DFT results

| Formula | Space group | System | Functional | Remark | Result | experiment |
|---|---|---|---|---|---|---|
| KZn4PO3 | P-6m2 | - | MACE-MPA-0 (machine-learned potential) | - | Voigt–Reuss–Hill shear modulus 26.55 GPa; isotropic Young's modulus in the Voigt–Reuss–Hill (VRH) scheme 70.33 GPa; c11 144.6 GPa; c12 69.46 GPa; c13 29.64 GPa; c33 88.73 GPa | - |
| CuO3Zn2 | Cm, #8 | - | DFT (PBEsol) | - | Cu-site bond length averaged over the 4 nearest neighbours 1.957 Å | - |
| CuH2NaS2 | C2, #5 | - | DFT (PBEsol) | - | ε(0) 7.1 | - |
| Pd3Nb2Se8 | Pbam | - | HSE06@PBE | - | theoretical bandgap energy 0.95 eV | - |
| rock-salt PbTe | Fm-3m | - | PBEsol0 | - | theoretical bandgap energy 1.36 eV | band gap = 0.3 eV (rock-salt) |
| InN4Y3 | R-3m, #166 | - | DFT (r2SCAN) | - | mean atomic volume 14.1 Å^3/atom | - |
| SnBi2Sb2Te7 | P-3m1 | at 0.5 GPa | HSE06@PBE | doubtful: the step to a band edge, which was taken from another method's bands, may not hold here | theoretical bandgap energy 0.26 eV | - |
| BiF6K2Na | P4/mmm, #123 | - | HSE06@PBE | - | theoretical bandgap energy 4.50 eV | - |
| N8VW7 | P3m1, #156 | +1.5% uniaxial strain along [0001] | DFT (PBEsol) | - | average lateral strain -0.472 % | - |
| GeN2Sn | Ima2, #46 | -1.5% biaxial strain in the (001) plane | DFT (r2SCAN) | - | directionally averaged hole effective mass (harmonic mean) 0.567 m_0; strain energy 5.427 meV per atom; direction-averaged in-plane stress σ_ip (positive for tension) -3.966 GPa | - |
| S6Sn2Ti | P-3m1, #164 | +2.4% biaxial strain in the (0001) plane | PET-OMat-S+D3(BJ) (machine-learned potential) | - | mean atomic volume 21.8 Å^3/atom | - |
| Mn2PtZn | P4/mmm, #123 | - | DFT (PBE) | - | DOS within ~0.4 eV of E_F 0.764 states/eV per atom; maximum site-projected spin moment 3.552 Bohr magnetons | - |
| CsCl-type AgZn | - | - | DFT (r2SCAN) | - | bulk modulus B 109 GPa | - |
| Si2Ti | Fm-3m, #225 | - | DFT (PBEsol) | - | volumetric mass density 3.408 g/cm3; ⟨d_NN⟩ 2.544 Å; cell parameter a 5.875 Å; Ti-site bond length averaged over the 8 nearest neighbours 2.544 Å | Si2Ti (Fddd): density = 4.13 g/cm³ (pycnometry) |
| Al2Pd | Fm-3m, #225 | - | PET-MAD-S 1.6 (machine-learned potential) | - | bulk modulus B 116 GPa | - |
| Ag2Au2PdSb | P-4m2, #115 | - | CHGNet 0.3.0 (machine-learned potential) | - | mean atomic volume 21.8 Å^3/atom | - |
| Mn2NNi2 | Cmmm, #65 | - | DFT (r2SCAN) | - | magnetic moment 1.61 Bohr magnetons per atom | - |
| V2CN | P4/mmm | -2.4% biaxial strain in the (110) plane, other dimensions held | PBE+D2 | - | DOS within ~0.2 eV of E_F 0.611 states/eV per atom; mean magnitude of the group velocity on the Fermi surface 4.828 10⁵ m/s; strain energy 26.77 meV per atom; direction-averaged in-plane stress σ_ip (positive for tension) -21.74 GPa | - |
| GaIn3SSe3 | - | 2D slab, +2.4% biaxial strain in its plane | DFT (r2SCAN) | doubtful | electron affinity χ 4.61 eV | - |
| F2HIn | P4/mmm, #123 | - | DFT (PBE) | - | cell parameter a 4.270 Å; c 3.704 Å; volumetric mass density 3.781 g/cm3; ⟨d_NN⟩ 1.994 Å | - |
| InN3Sc2 | C2/m, #12 | - | DFT (PBEsol) | - | cell parameter a 16.60 Å; unit-cell edge length b 3.212 Å; c 5.560 Å; volumetric mass density 5.851 g/cm3; ⟨d_NN⟩ 2.234 Å; conventional unit-cell parameter β 109.1 degrees | - |
| Al3O6Sc | R3, #146 | -1.5% biaxial strain in the (0001) plane | rSCAN | doubtful | directionally averaged hole effective mass (harmonic mean) 2.801 m_0 | - |
| Co2Na2O6S | P-1, #2 | - | PBE+U | - | magnetic moment 0.00 Bohr magnetons per atom | - |
| MgSn2GeO4 | Cm | - | MS2 | - | electron effective mass m* 1.44 m_0 | - |